Calculated properties

Crystal; Symmetry; Functional; Elastic shear modulus [GPa]; Modulus of elasticity [GPa]
Ni3MgB2; P6222; DFT (r2SCAN); 97; 252
GaAl(H2S)BrCl5·H2O; P-1; r2SCAN+rVV10; 4; 10
Ga5Sc3; Pnma; DFT (r2SCAN); 37; 98
Sb4O4BrF3; P-1; r2SCAN+rVV10; 14; 35